First-principles data

reaction Hf(N(CH3)2)3(NH2)* → Hf(N(CH3)2)3* + NH2* on Hf/N-terminated HfN(100) by rev-vdW-DF2 -> Hf-N bond length in the transition state (breaking bond) 3.63 Å, absolute value of the transition-state imaginary frequency, frozen slab 93 cm^-1, q_Bader(ads) at the TS -1.08 e, zero-point vibrational energy correction to the forward reaction barrier -0.05 eV